Formula & Symmetry & System & Method & Remark & Theoretical band gap [eV] \\
\hline
high-temperature BaSiO3 & - & (001) biaxial strain, ε = -1.2% & DFT-HSE06 & - & 6.45 \\
WFe5 & P-62m & - & DFT (LDA) & doubtful & 0.00 \\